Calculated properties

BeCdHgSe3 in P3m1, no. 156, ε_biax = -0.5% in the (0001) plane; MVS; hole effective mass (harmonic mean over directions) 0.385 m_0
Ga2SnGeO7 in Cm, no. 8; SG4 (remark: doubtful); hole effective mass (harmonic mean over directions) 3.139 m_0
Rb2GeClBr5 in I4mm, no. 107, ε_biax = +0.8% in the (001) plane; PBEsol+D3 (remark: doubtful); hole effective mass (harmonic mean over directions) 1.305 m_0
CaGeC2O6 in R-3; DFT (r2SCAN); hole effective mass (harmonic mean over directions) 2.534 m_0; 50th-percentile optical transition energy 8.010 eV
CdSbS2Cl in C2/m, no. 12; r2SCAN+D3(BJ)-ATM; hole effective mass (harmonic mean over directions) 1.108 m_0
RbCdBiBr6 in P312, no. 149; DFT-PBEsol (remark: doubtful: two programs disagree under PBEsol); hole effective mass (harmonic mean over directions) 5.856 m_0
CdPb3Se4 in I-42m, no. 121; MS-PBEl; hole effective mass (harmonic mean over directions) 0.642 m_0
GaBN2 in R3m; optB88-vdW; hole effective mass (harmonic mean over directions) 0.566 m_0; GH 124.7 GPa; Hill Young's modulus EH 315.8 GPa; elastic modulus C11 352.2 GPa; elastic modulus C12 168.2 GPa
CH4N2Te in Pnma, no. 62; r2SCAN+D3(BJ) (remark: doubtful); hole effective mass (harmonic mean over directions) 1.921 m_0
In2Al5Sb6As in R3m; DFT (r2SCAN) (remark: doubtful: the gap is so narrow that the bands may be inverted); hole effective mass (harmonic mean over directions) 0.168 m_0
CH2ClI in Pna21, no. 33; rVV10; hole effective mass (harmonic mean over directions) 2.668 m_0
vacancy-ordered double perovskite Rb2SeBr6, uniaxially strained by -2.4% along [111]; DFT (LDA) (remark: doubtful); hole effective mass (harmonic mean over directions) 1.176 m_0
CsKPdSi2 in P3m1, no. 156, using the CsRbPdSi2 cell parameters; DFT (r2SCAN) (remark: doubtful); hole effective mass (harmonic mean over directions) 0.517 m_0
C10H6Cl2N2S2 in P-1, no. 2, pressure: 1 GPa; DFT (LDA) (remark: doubtful); hole effective mass (harmonic mean over directions) 6.438 m_0
Ga2Al2PAs3 in P3m1, no. 156, uniaxially strained by +2% along [0001]; SCAN; hole effective mass (harmonic mean over directions) 0.204 m_0; E(ε) − E(0) 4.300 meV per atom; tension-positive uniaxial stress 3.074 GPa
SrPb2Te3 in P-3m1; mTASK; hole effective mass (harmonic mean over directions) 0.283 m_0
B-Ta2O5 in C2/c, no. 15, ε_biax = +2% in the (100) plane; DFT-PBEsol (remark: doubtful); hole effective mass (harmonic mean over directions) 4.574 m_0
C12H14Cl4N4O2Pt in P-1, at 4.5 GPa; GLLB-SC (remark: doubtful); hole effective mass (harmonic mean over directions) 4.570 m_0
Pb2MgZn3S6 in Pm; DFT (r2SCAN); hole effective mass (harmonic mean over directions) 0.650 m_0
Cu2ZnSiS2Se2 in Fmm2, no. 42, pressure: 12 GPa; DFT (LDA); hole effective mass (harmonic mean over directions) 0.411 m_0
Nb2Re2S7Te in Pm, no. 6, uniaxially strained by +1.5% along [010]; r2SCAN+rVV10; hole effective mass (harmonic mean over directions) 1.036 m_0
CSe2 in P42/mnm, no. 136; HSE06+D3 (remark: doubtful); hole effective mass (harmonic mean over directions) 0.936 m_0
CBr3F3Si in C2/m, no. 12; vdW-DF-C09 (remark: doubtful); hole effective mass (harmonic mean over directions) 2.173 m_0
HgWO4 in Cmcm, no. 63; DFT-PBEsol; hole effective mass (harmonic mean over directions) 1.570 m_0
RbLaS2 in R-3m, no. 166; LMBJ (remark: doubtful); hole effective mass (harmonic mean over directions) 1.217 m_0
alpha-B in R-3m, +2.4% biaxial strain in the (11-20) plane; LMBJ; hole effective mass (harmonic mean over directions) 0.313 m_0; vs experimental value: unstrained B (β-rhombohedral, R-3m): hole mass 1.8 m_e
Ag3PSe4 in Pmn21, no. 31, +1.6% biaxial (100) strain at constant perpendicular cell length; DFT (r2SCAN); hole effective mass (harmonic mean over directions) 1.004 m_0; E(ε) − E(0) 3.625 meV per atom; ⟨σ∥⟩ (tension positive) 1.492 GPa
BeZnSi2P4 in Aem2; DFT (r2SCAN) (remark: doubtful: the gap is so narrow that the bands may be inverted); hole effective mass (harmonic mean over directions) 0.426 m_0
PbSrTi2O6 in P4/mmm, at 4 GPa; optB88-vdW (remark: doubtful); hole effective mass (harmonic mean over directions) 1.463 m_0
SnIBr2 in C2/m, no. 12; GLLB-SC; hole effective mass (harmonic mean over directions) 2.923 m_0
CsNaO2 in C2/c, no. 15; DFT-PBEsol; hole effective mass (harmonic mean over directions) 2.369 m_0
CIN in R3m; DFT (LDA); hole effective mass (harmonic mean over directions) 1.715 m_0